When GdInO3 (P63cm) (temperature: 400) is calculated with GGA-PBEsol, the share of the heat-carrying phonons' scattering that is by four-phonon collisions at 400 K by the Boltzmann equation in PBEsol is 5.1 % and the free path beyond which half of the heat is carried at 400 K by the Boltzmann equation in PBEsol is 97.2 nm.